reaction Rh(EtCp)(chd)* → Rh(cyclo[C(CHCH3)CHCHCHCH])(chd)* + H* on Rh(211) precovered with 1.1 (EtCp) per nm², 1.78 nm² cell, chd: 1,3-cyclohexadiene
functional: harmonic transition-state theory on r²SCAN+rVV10//rev-vdW-DF2
remark: the same calculation in rev-vdW-DF2 missed its lab check on clean surfaces' barriers; an adsorbate's ring lies on the surface, and has nearly left its metal; DFT didn't follow the whole path; the slab's lower magnetic state isn't used; may be too fast, as any rise to the separated fragments isn't counted
log10(k_1/s⁻¹), forward step, T = 200 °C: 7.8
log10(k_1/s⁻¹), forward step, T = 300 °C: 8.8
log10(k_1/s⁻¹), forward step, T = 400 °C: 9.5

nickel monoaluminide (Pm-3m, cubic), Sb randomly substituted for Al, defect-to-lattice-site ratio 11.8:100, corresponding to 24% of the aluminum positions
functional: PBEsol
remark: a cell changed shape, which a film might not allow
smallest nearest-neighbour separation between antimony atoms: 2.99 Å
shortest Sb–Al distance: 2.76 Å
shortest Sb–Ni distance: 2.45 Å
smallest nearest-neighbour separation between aluminum atoms: 2.67 Å
shortest Al–Ni distance: 2.30 Å
smallest nearest-neighbour separation between nickel atoms: 2.60 Å